CdTa2O6 [C2/m] / DFT-HSE06 (remark: doubtful) / orientationally averaged effective hole mass (harmonic average): 1.185 m₀
ZnLiNaS₂ [P3m1] / WC / orientationally averaged effective hole mass (harmonic average): 0.689 m₀
BeCd₂S₂Se [Imm2] / DFT-PBEsol / orientationally averaged effective hole mass (harmonic average): 0.326 m₀ / Hill shear modulus: 24.81 GPa / isotropic Young's modulus in the Voigt–Reuss–Hill (VRH) scheme: 66.19 GPa / Poisson's ratio (Voigt–Reuss–Hill average): 0.334 / aggregate compressional wave velocity VP: 4.552 km s⁻¹
TiHf₃O₈ [R-3m], under 16 GPa pressure / DFT-PBEsol / orientationally averaged effective hole mass (harmonic average): 0.733 m₀
Sb₂S₃ [R-3c], under 1 GPa pressure / GLLB-SC / orientationally averaged effective hole mass (harmonic average): 0.811 m₀
CuCsC₂ [P4/mmm], cell parameters taken from RbCuC₂ / DFT-r2SCAN (remark: doubtful) / orientationally averaged effective hole mass (harmonic average): 0.685 m₀
Cd₂PbSeTe₂ [P3m1], under 2 GPa pressure / DFT-HSE06 (remark: doubtful) / orientationally averaged effective hole mass (harmonic average): 0.360 m₀
tetragonal GaAgS₂, +1.6% biaxial strain parallel to (110) / DFT-r2SCAN / orientationally averaged effective hole mass (harmonic average): 0.536 m₀ / mean in-plane normal stress in the tension-positive convention: 1.698 GPa
MgCu2F12 [P-4m2], at 2 GPa / r2SCAN+rVV10 / orientationally averaged effective hole mass (harmonic average): 1.744 m₀
Hf₂GaRbO₆ [P4/mmm], +3% biaxial strain parallel to (110) / DFT-r2SCAN (remark: doubtful) / orientationally averaged effective hole mass (harmonic average): 1.929 m₀
KTaO3 [Pm-3m], +0.5% biaxial strain in the (110) plane / r2SCAN-L (remark: doubtful) / orientationally averaged effective hole mass (harmonic average): 1.566 m₀
K5HF4 [R-3m] / vdW-DF / orientationally averaged effective hole mass (harmonic average): 5.023 m₀
ZnCaSe₂ [I-42d] / DFT-r2SCAN / orientationally averaged effective hole mass (harmonic average): 0.611 m₀
NbKS₂ [P-6m2] / DFT (LDA) / orientationally averaged effective hole mass (harmonic average): 0.469 m₀
Gd2S3-type Y₂O₃, (001) in-plane biaxial strain of +1.6%, no out-of-plane cell relaxation / DFT-PBEsol (remark: doubtful) / orientationally averaged effective hole mass (harmonic average): 1.285 m₀
BaAl2ZrO6 [P21/c], at 10 GPa / r2SCAN+rVV10 / orientationally averaged effective hole mass (harmonic average): 1.490 m₀
SrAl2O4 [Ama2] / DFT-HSE06 (remark: doubtful) / orientationally averaged effective hole mass (harmonic average): 1.902 m₀
urea (CH₄N₂O), under 2 GPa pressure / r2SCAN+D3(BJ) / orientationally averaged effective hole mass (harmonic average): 4.460 m₀
brownmillerite In₂Ba₂O₅, -1% biaxial strain parallel to (001) / DFT-PBEsol (remark: doubtful) / orientationally averaged effective hole mass (harmonic average): 0.695 m₀
LaBaNaBr₆ [P3], +1% biaxial strain parallel to (0001) / r2SCAN+D4 (remark: doubtful) / orientationally averaged effective hole mass (harmonic average): 1.956 m₀
Ga₂F₃ [C2/m] / MS-PBEl (remark: doubtful) / orientationally averaged effective hole mass (harmonic average): 2.164 m₀
Hf₂PbSrO₆ [Imm2] / r2SCAN+rVV10 / orientationally averaged effective hole mass (harmonic average): 1.791 m₀
SnS₂ [R-3m], +1% biaxial strain parallel to (10-10) / r2SCAN+D3(BJ) (remark: doubtful) / orientationally averaged effective hole mass (harmonic average): 1.393 m₀
Sn₄H₈N₂S₂ [C2/c], -1% biaxial strain parallel to (001) / rVV10 / orientationally averaged effective hole mass (harmonic average): 1.968 m₀ / strain energy: 0.310 meV/atom / mean in-plane normal stress in the tension-positive convention: -0.321 GPa
In5Ga3S8 [P3m1] / r2SCAN+D3(BJ) / orientationally averaged effective hole mass (harmonic average): 0.833 m₀
Ag₃PSe₄ [Pmn2₁], +1.5% biaxial strain parallel to (001) / DFT-r2SCAN (remark: doubtful) / orientationally averaged effective hole mass (harmonic average): 0.973 m₀
HgBaKSb [P-43m] / DFT-r2SCAN / orientationally averaged effective hole mass (harmonic average): 0.286 m₀ / Hill shear modulus: 14.57 GPa / isotropic Young's modulus in the Voigt–Reuss–Hill (VRH) scheme: 35.51 GPa / elastic stiffness constant C11: 38.27 GPa / elastic stiffness constant C12: 12.43 GPa
CsGeS₃ [P-1] / SCAN+rVV10 / orientationally averaged effective hole mass (harmonic average): 1.994 m₀
dimorphite (As4S3) [Pnma], -1% biaxial strain in the (001) plane / mBEEF / orientationally averaged effective hole mass (harmonic average): 2.040 m₀
TaIn₂PO₈ [Cmmm], under 6 GPa pressure / DFT-PBEsol / orientationally averaged effective hole mass (harmonic average): 2.025 m₀
CrCa₂O₃Br [P4/nmm] / rVV10 (remark: not the ground state) / orientationally averaged effective hole mass (harmonic average): 2.809 m₀ / maximum local spin moment: 2.681 Bohr magnetons / E_MAE (easy axis > 0): 0.002 meV/atom / magnetocrystalline anisotropy constant K (K > 0 for an easy axis): 0.017 MJ/m³ / orbital moment of the most magnetic element: -0.029 Bohr magnetons
CaInAlSe4 [I-4], +2% biaxial strain in the (100) plane, other dimensions held / DFT-PBEsol (remark: doubtful) / orientationally averaged effective hole mass (harmonic average): 1.189 m₀